[rev-vdW-DF2] hydroxylated hexagonal La2O3(0001), with 10.0 OH per nm², band of the antisymmetric deformation of CH3 bonded to Si (6 modes per cell) at the reacting site after the step O-H* + SiMe3(NMe2) → O-SiMe3* + HNMe2, 1.2 nm² cell (remark: such values missed their lab check in r2SCAN+rVV10; one of several forms of this termination; the product may have lower forms): harmonic wavenumber (intensity-weighted mean) = 1404 cm-1
[r²SCAN+rVV10] (101)-oriented alpha-cristobalite SiO₂ with 4.9 Q3 Si-OH surface sites per nm², band of the O-H stretch of weakly hydrogen-bonded OH bonded to Si (the higher in wavenumber of 2 such; 2 modes per cell) at the reacting site before the step O-H* + Hf(NEtMe)4 → O-Hf(NEtMe)3* + HNEtMe, computational cell 1.6 nm² in area (remark: such values missed their lab check in r2SCAN+rVV10): harmonic wavenumber (intensity-weighted mean) = 3773 cm-1, harmonic wavenumber with D in place of H = 2747 cm-1
[rev-vdW-DF2] 4H-SiC(0001) slab with one OH adsorbed on every first-layer Si atom, band of the O-H stretch of hydrogen-bonded OH bonded to Si (the highest in wavenumber of 3 such; 3 modes per cell) at the reacting site after the step O-H* + HfCl4 → O-HfCl3* + HCl, computational cell 1.0 nm² in area (remark: an idealized termination; the product may have lower forms): harmonic wavenumber (intensity-weighted mean) = 3529 cm-1
[rev-vdW-DF2] pristine m-HfO₂(1̄11) surface, band of the symmetric C-H stretch of CH3 bonded to N (the higher in wavenumber of 2 such; 2 modes per cell) at the reacting site after the step SiMe2(NMe2)2 → SiMe2(NMe2)* + NMe2*, computational cell 1.3 nm² in area (remark: such values missed their lab check in r2SCAN+rVV10; the product may have lower forms): harmonic wavenumber (intensity-weighted mean) = 2906 cm-1
[PBEsol] Mo(110) with no preadsorbed species, band of the C-H stretch of CH bonded to two C and Mo (the higher in wavenumber of 2 such; 2 modes per cell) at the reacting site after the step aniline → NHPh* + H* (aniline dissociates at a bond to H), computational cell 1.1 nm² in area (remark: such values missed their lab check in r2SCAN+rVV10; the product may have lower forms): harmonic wavenumber (intensity-weighted mean) = 3077 cm-1
[r²SCAN+rVV10] Si(100)-(2×1):H with one H bonded to each Si of every dimer, band of the skeletal bend at CH bonded to two C (the lower in wavenumber of 2 such; one mode per cell) at the reacting site after the step Si-H* + CoCp2 → Si-C5H5* + CoH(C5H5), computational cell 1.2 nm² in area (remark: the product may have lower forms): harmonic wavenumber = 581 cm-1, harmonic wavenumber with D in place of H = 500 cm-1
[r²SCAN+rVV10] bare Ge(100), with buckled dimers (p(2×2)), band of the skeletal bend at N bonded to two C and Ge (mixed with the skeletal bend at Ge bonded to three Ge and N; one mode per cell) at the reacting site after the step Hf(NEtMe)4 → Hf(NEtMe)3* + NEtMe*, 1.3 nm² cell (remark: the product may have lower forms): harmonic wavenumber = 409 cm-1, harmonic wavenumber with D in place of H = 364 cm-1
[RPBE at r²SCAN's lattice] ordered Hf₀.₅Zr₀.₅O₂ [Pc], (Si(Hf)–Si(Hf)) defect complex, polar orthorhombic phase, Hf and Zr in alternate (001) planes, charge 0, C1 symmetry, local vibrational mode: the highest of 3 found about its light atoms, mostly of atoms other than the defect's Si and Si (remark: its lab check passed, but had no case like this; may lie within the host's longitudinal optical band): harmonic wavenumber (96-site cell, one k-point) = 821 cm-1
[HSE06 at r²SCAN's lattice] MgO (magnesium monoxide), (B(Mg)–Sc(Mg)) defect complex, charge +2, Cs symmetry, local vibrational mode: the highest of 4 (remark: its lab check passed, but had no case like this): harmonic wavenumber = 1184 cm-1
[r2SCAN] GaN (gallium mononitride), (B(Ga)–Gaᵢ) defect complex, charge 0, Cs symmetry, local vibrational mode: the 3rd highest of 4, in a phonon gap (remark: its lab check passed, but had no case like this): harmonic wavenumber = 430 cm-1, harmonic wavenumber (¹⁰B in place of ¹¹B at the defect's B) = 435 cm-1, harmonic wavenumber (¹⁵N in place of ¹⁴N at an N 1.32 Å from the defect's B) = 424 cm-1
[RPBE at r²SCAN's lattice] theta-aluminum(III) oxide, (Hf(Al)–Hᵢ) defect complex, charge 0, Cs symmetry, local vibrational mode: the 2nd highest of 3: harmonic wavenumber (100-site cell, one k-point) = 1473 cm-1
[rev-vdW-DF2] β-Si₃N₄(0001) with surface densities of 6.0 nm⁻² for NH₂ and 6.0 nm⁻² for NH, band of the antisymmetric Si-N stretch of NH bonded to two Si (mixed with the bend of CH bonded to two C and Ru; one mode per cell) at the reacting site after the step Ru(chd)(CO)3 → Ru(chd)(CO)2* + CO (chd = 1,3-cyclohexadiene), computational cell 1.5 nm² in area (remark: such values missed their lab check in r2SCAN+rVV10; the product may have lower forms): harmonic wavenumber = 900 cm-1